{"compound": "La8IrPt2", "space_group": "C2/m, monoclinic", "method": "r²SCAN", "spontaneous magnetization [T]": 0.033, "spin polarisation P(EF) [%]": 9}
{"compound": "Rb2HgTe2", "space_group": "Ibam", "method": "r²SCAN+rVV10 shifted to the HSE06 gap", "refractive index along the a axis at 589 nm": 2.56, "refractive index along the b axis at 589 nm": 2.62, "c-axis refractive index at 589 nm": 2.75}